{"compound": "InSrP", "space_group": "P4/nmm, tetragonal", "method": "r²SCAN", "volume per atom [A^3/atom]": 29.1}
{"compound": "Ag2P2O7", "space_group": "C2/m", "method": "r²SCAN", "volume per atom [A^3/atom]": 12.7}
{"compound": "PtSO4 (platinum(II) sulfate)", "space_group": "C2/c, monoclinic", "method": "HSE06", "volume per atom [A^3/atom]": 15.1}
{"compound": "Ca6Si2O", "space_group": "P21/c, monoclinic", "method": "r²SCAN", "volume per atom [A^3/atom]": 24.9}
{"compound": "AgZn2InS4", "space_group": "I-42m", "method": "HSE06", "volume per atom [A^3/atom]": 22.2}
{"compound": "Ga3SiCN3", "space_group": "Pm", "method": "r²SCAN", "volume per atom [A^3/atom]": 11.0}
{"compound": "BeCd7Cu16Si8S32", "space_group": "Cm, monoclinic", "method": "HSE06", "volume per atom [A^3/atom]": 19.1}
{"compound": "Ti3Bi3LaO12", "space_group": "Pc, monoclinic", "method": "r2SCAN+rVV10", "volume per atom [A^3/atom]": 12.6}
{"compound": "Ba2ZnP2", "space_group": "Ibam", "method": "r²SCAN", "volume per atom [A^3/atom]": 28.7}
{"compound": "CoFe3Nb2", "space_group": "P63/mmc, hexagonal", "method": "r2SCAN+rVV10", "volume per atom [A^3/atom]": 13.4}
{"compound": "Al15Ga32LuO72", "space_group": "P3, trigonal", "method": "r²SCAN", "volume per atom [A^3/atom]": 9.4}
{"compound": "AlFePa", "space_group": "C2/m, monoclinic", "method": "r²SCAN", "volume per atom [A^3/atom]": 18.0}